Calculated properties

| Formula | Symmetry | Case | Theory | Remark | Surface energy γ [J m-2] |
|---|---|---|---|---|---|
| NaLiSe | F-43m | (1 1 0) face, 18.4 Å slab | SCAN | doubtful: it includes the strain energy of another functional's geometry | 0.41 |